Computed values

NbSn2Te3SSe2 (space group Cm) | r²SCAN+D3(BJ) | cell volume per atom: 28.9 Å³ per atom
AuCu3Al2 (space group I41/amd), (001) surface, 5.7 Å film | r²SCAN+rVV10 | surface energy: 1.94 J/m²
HgCdPdK2Cl8 (space group Cm) | PBEsol | E_f: -1.17 eV atom⁻¹
AgCuBiO4 (space group Imma), neutral Bi-on-Cu antisite, 28-atom cell | r2SCAN | density of states N(E) averaged over approximately EF ± 0.4 eV: 0.146 states/eV per atom | spin polarisation near the Fermi level: -8.61 % | total spin moment per cell: 3.187 μ_B | maximum local spin moment: 0.630 μ_B